Computed values

| formula | space group | case | theory | remark | result |
|---|---|---|---|---|---|
| hexagonal yttrium indium telluride Y₁₀In₃Te₃ | P-62m | neutral In_Y (next to 2 In, 3 Te and 10 Y), 32-atom cell, chemical potentials of the pure elements | PET-OMAD-S (machine-learned potential) | - | formation energy E_f 0.98 eV |
| triclinic Ge₂SbAsF₁₀ | P1 | - | LDA | doubtful: it includes the strain energy of another functional's geometry | mixing enthalpy with respect to P1 GeSbF₅ and P1 GeAsF₅ 1.172 meV per atom |
| monoclinic InAl₂B₃N₆ | Cm | neutral Bᵢ, 36-atom cell, chemical potentials of the pure elements | HSE06 | doubtful: it includes the strain energy of another functional's geometry | formation energy E_f 2.15 eV |
| trigonal neptunium trihydride (NpH₃) | P-3m1 | Sr_Np, sublattice concentration 1/12 | LDA | doubtful: it includes the strain energy of another functional's geometry | substitution energy -1.08 eV |
| CdZnGe2O6 | C2/c | (001) surface, 10.6 Å film | PBEsol | - | surface energy γ 0.97 J/m^2 |
| rhombohedral intermetallic Mg₄RhAu₂Ag | R-3m | (11-20) surface, film 9.1 angstroms in thickness | optPBE-vdW | doubtful: it includes the strain energy of another functional's geometry | surface energy γ 1.04 J/m^2 |
| monoclinic gallium aluminum oxide Ga₂Al₃O₈ | C2/m | - | r2SCAN | - | average bond length from Ga to its 4 closest atoms 1.857 Å |
| monoclinic HfSeTe | Cm | 2D form, 1-layer-thick film | HSE06+D3(BJ) | - | calculated min. direct gap 0.517 eV |
| HfNbAg | P4/nmm | - | r²SCAN+SOC | doubtful: it includes the strain energy of another functional's geometry | formation energy per atom -0.08 eV atom⁻¹ |
| tetragonal intermetallic WRhPt | I4mm | (1 1 0) surface, film 7.8 angstroms in thickness | LDA | - | workfunction 5.07 eV |
| tetragonal Al₄SnSiSe₂ | I-4 | - | r²SCAN-L | - | calculated energy band gap 1.15 eV |
| MoCr | Fd-3m | (111) surface, 13.8 Å film | PBEsol | - | avg. NN distance r_NN 2.455 Å; height difference between the highest and lowest nuclei in the film 12.19 Å; shortest nearest-neighbor distance 2.202 Å |
| MgYAl | P63/mmc | (10-10) surface, 17.4 Å film | HSE06 | - | near-Fermi-level density of states (DOS, window half-width ≈ 0.2 eV) 0.519 states/eV per atom |
| rhombohedral Si₂GeSn | R3m | C_Sn (site 1 of 2), sublattice concentration 1/8 | HSE06 | doubtful: it includes the strain energy of another functional's geometry | substitution energy 2.03 eV |
| trigonal tin germanide Sn₅Ge₇ | P3 | In_Sn (next to 1 Ge and 3 Sn), sublattice concentration 1/15 | r²SCAN+SOC | doubtful: it includes the strain energy of another functional's geometry | substitution energy 0.17 eV |
| TaNbMo2 | Cmm2 | - | LDA | - | near-Fermi-level density of states (DOS, window half-width ≈ 0.2 eV) 0.686 states/eV per atom; average electron speed at the Fermi level 5.923 10⁵ m/s |
| cubic intermetallic WFe₄Zn | F-43m | - | r2SCAN | - | a 6.692 Å |
| trigonal intermetallic NbW₄Mo | P3m1 | (11-20) surface, film 4.5 angstroms in thickness | HSE06 | - | calculated energy band gap 0.00 eV |
| rhombohedral La₄Cs₄Se₃STe₄ | R3m | - | PET-OMAD-S (machine-learned potential) | - | polycrystalline shear modulus in the Voigt-Reuss-Hill approximation 13.18 GPa; E_Hill 34.19 GPa; second-order elastic constant C11 43.12 GPa; second-order elastic constant C12 17.46 GPa; second-order elastic constant C13 20.10 GPa; second-order elastic constant C33 53.09 GPa |
| hexagonal platinum nickel germanide PtNi₆Ge | P-6m2 | neutral Hᵢ, supercell size: 24 atoms | r2SCAN | - | near-Fermi-level density of states (DOS, window half-width ≈ 0.4 eV) 1.086 states/eV per atom; spin polarisation of the electronic states near the Fermi level -45.51 %; maximum local spin moment 0.472 Bohr magnetons |
| tetragonal FrLiPo | P4/nmm | (1 0 0) surface, film 7.7 angstroms in thickness | HSE06 | - | calculated min. direct gap 1.887 eV |
| tetragonal intermetallic Ti₈Ta | I4/mmm | (1 1 0) surface, film 12.2 angstroms in thickness | r2SCAN | - | avg. NN distance r_NN 2.823 Å; height difference between the highest and lowest nuclei in the film 10.07 Å; shortest nearest-neighbor distance 2.776 Å |
| cubic intermetallic ScTaFe₄ | F-43m | neutral Cᵢ, supercell size: 24 atoms | r²SCAN+rVV10 | - | near-Fermi-level density of states (DOS, window half-width ≈ 0.4 eV) 0.562 states/eV per atom; spin polarisation of the electronic states near the Fermi level -7.01 %; total magnetization of the cell 28.47 Bohr magnetons; maximum local spin moment 2.548 Bohr magnetons |
| V8N | P42/mnm | (100) surface, 17.2 Å film | LDA | - | near-Fermi-level density of states (DOS, window half-width ≈ 0.2 eV) 1.085 states/eV per atom |